First-principles data

compound  system  method  remark  quadrupole coupling C_Q of ¹⁷O [MHz]  field-gradient asymmetry η
low-density a-InGaZnO$_4$ model with ρ = 4.75 g·cm⁻³  O atom (bonded to 1 In and 2 Ga; 3.88 Å from the defect) at an O vacancy holding one H (charge +1; as H on metal; the missing O was bonded to 2 In and 1 Zn; nearest metals In at 1.7 Å, In at 2.4 Å, Ga at 3.1 Å, Zn at 3.3 Å and In at 3.6 Å)  r2SCAN meta-GGA  such values missed their lab check; a learned potential made the glass  5.33  0.53